bare TiN(100) surface, reaction HfCl4 → HfCl3* + Cl* at a full inhibitor layer of 3-hexyne (bound by hexyne → C6H9* + ½ H2; 2.8 per nm²), less one molecule per cell,, lateral cell area: 1.78 nm² / r2SCAN+rVV10 (remark: not checked against measurements; its electronic state is in doubt) / transition-state energy relative to the separated reactants: -1.16 eV / activation energy from the adsorbed state: 0.90 eV / shift of the transition-state energy by the inhibitor, inhibited less uninhibited surface, each at its best site: 0.89 eV / energy change of reaction from isolated reactants to adsorbed products: -1.25 eV
monolayer H-MoTe2 on a polar monolayer of α-In2Se3-type Ga2S3, 1×1 on 1×1 cells, the polar layer strained to fit, the polar layer's dipole towards H-MoTe2, which lies on its fourfold side / optB86b-vdW (remark: not checked against measurements) / E_VBM − E_vac (top side): -5.049 eV / CBM energy referenced to the top-surface vacuum level: -3.882 eV
Mo(110), with half a layer of O in threefold hollows (2×1), reaction NH3 → NH2* + H* (dissociative adsorption), 1.12 nm² cell / RPBE//r2SCAN+rVV10 (remark: not checked against measurements) / adsorption energy of the reactant before it reacts (negative values mean binding): -0.54 eV / reaction energy from separated reactants to product: 0.00 eV / energy of the product at the best site found, relative to the separated reactants: -0.56 eV
Pca21-phase ZrO2 doped with 6.25% Ga and 6.25% Sc (cation-site basis) and containing 3.12% compensating O vacancies (O-site basis), 0 GPa, Zr28Ga2Sc2O62 quasirandom supercell, single configuration, single domain, 1-axis on the long axis, 3-axis on the polarization vector as defined from cubic fluorite / DFT (LDA) (remark: not checked against measurements; the polar phase is strongly distorted; functionals disagree widely) / piezoelectric tensor element e33: -4.61 C/m2
B + Y system (two neutral atoms in free space), lowest-energy spin-unrestricted solution found / scalar-relativistic r2SCAN / twice the total spin projection (2S_z) at 0.125 Å: 2 / twice the total spin projection (2S_z) at 0.15 Å: 2 / twice the total spin projection (2S_z) at 0.2 Å: 2 / twice the total spin projection (2S_z) at 0.25 Å: 2 / twice the total spin projection (2S_z) at 0.3 Å: 2 / twice the total spin projection (2S_z) at 0.35 Å: 2
Ti(N(CH3)2)2Cl2 + Al(CH3)3 → Ti(N(CH3)2)2Cl + Al(CH3)3Cl (all species adsorbed on Al3Ti(110), Al termination) / RPBE//rev-vdW-DF2 (remark: this method puts whole depositions too far uphill) / ΔE of reaction with adsorbates at infinite separation: -0.11 eV
Ge-N scission by H3PO4 at an oxidized Ge nitride surface (aqueous, cluster model Ge(OH)3-NH2), associative attack at 1 molar etchant, with 3 more water molecules included explicitly / LC-ωPBE-D3(BJ)/SMD//B3LYP-D4 (remark: this method missed its lab check) / free energy of the pre-reaction complex with respect to the isolated reactants at 25 °C: -5.4 kJ/mol / G(TS1) − G(separated reactants) for Ge–O formation at 25 °C: 6.0 kJ/mol / ΔGIM relative to the sum of the isolated reactants (adduct intermediate, T = 25 °C): -38.1 kJ/mol / Gibbs free energy of TS2 (Ge–N bond cleavage) relative to the separated reactants at 25 °C: 7.4 kJ/mol / ΔG(separated reactants → product complex) at 25 °C: -43.9 kJ/mol
amorphous multicomponent oxide with In, Ga and Zn cations in a mole ratio of 1:1:2, Zn atom (bonded to 4 O; 3.39 Å from the defect) at interstitial H (charge -1; as H on metal; nearest metals Zn at 1.7 Å, In at 2.0 Å, Zn at 2.5 Å, Ga at 3.1 Å and Zn at 3.1 Å) / DFT-r2SCAN (remark: not checked against measurements; a learned potential made the glass; usually not the lowest form at this charge; without the cell's charged background, about 0.2 eV higher per unit of positive charge; with the core hole its sign may differ) / initial-state zinc 1s core-electron binding energy minus its mean value in the film without defects: -0.01 eV / defect-induced initial-state shift in the Zn 1s binding energy of the same atom: -0.06 eV
α-cristobalite SiO2 (101) with silanol number αOH = 4.9 nm⁻² (single silanols), surface O atom (bonded to Si, and to Mo of the adsorbate; 0.3 Å below the adsorbate-free surface's top heavy atom) beside the adsorbed product of the step O-MoCl4* + iPrOH → O-MoCl3(OiPr)* + HCl (earlier: MoCl5 binds at O-H and loses Cl as HCl), surface concentration Γ = 0.61 nm⁻² / r2SCAN+rVV10 (remark: the product may have lower forms) / d_O-Si: 1.65 Å / length of the O-Mo bond to the adsorbed species: 1.88 Å
GaN (wurtzite), Zn content 33.3% and Nb content 16.7% of cation sites, zero pressure, one Ga24Zn16Nb8N48 SQS / r2SCAN+rVV10 (remark: not checked against measurements) / longitudinal sound velocity v33^D: 6.69 km/s
SiH2Cl adsorbed on Ni-terminated δ-Ni2Si(100) (axes b < a < c) / RPBE//rev-vdW-DF2 (remark: the same calculation in rev-vdW-DF2 missed its lab check) / formation energy w.r.t. SiH4(g) + HCl(g) + H2(g): -1.93 eV
iridium, substitutional rhodium impurity (RhIr) / DFT-PBEsol (remark: this method missed its lab check) / elastic dipole P, with Pij = P δij (positive for expansion of the host): -1.4 eV
CH3OH oxidative addition at the rhodium center of Rh(acac)(CO) yielding RhH(CH3O)(acac)(CO) in the gas phase, acac: acetylacetonate / PBE0-D3(BJ)//ωB97X-D3(BJ) (remark: the same calculation in ωB97M-V missed its lab check on transition metals' reaction enthalpies; a species has a lower, rearranged form) / molar reaction enthalpy ΔrH at T = 298 K: -28.3 kJ/mol
Na + W system (two neutral atoms in free space), lowest-energy spin-unrestricted solution found / scalar-relativistic PBE0 (remark: unlike r2SCAN's) / twice the total spin projection (2S_z) at 0.6 Å: 1
gaseous Ni(OMe)⁺, triplet, cation of: methoxonickel / ωB97X-D3(BJ) / distance between the nickel and oxygen atoms: 1.702 Å
bare tungsten(110), reaction Hf(OtBu)4 → Hf(OtBu)3* + OtBu* (Hf(OtBu)4 = tetrakis(tert-butoxo)hafnium) at a full inhibitor layer of acetylacetone (enol) (bound by Hacac → C5H7O2* + ½ H2; 2.7 per nm²), supercell area 1.48 nm², p_gas = 10 Pa / transition-state theory on rev-vdW-DF2//r2SCAN+rVV10 (remark: not checked against measurements; from a constrained structure, not a true saddle; the final products' energy is unknown; the inhibitors move aside, over an unknown barrier; with estimated vibrations) / log10 of the net rate per site in s⁻¹ at 150 °C, ignoring competing reactions: -57.0 / log10 of the net rate per site in s⁻¹ at 250 °C, ignoring competing reactions: -47.5 / log10 of the net rate per site in s⁻¹ at 350 °C, ignoring competing reactions: -41.0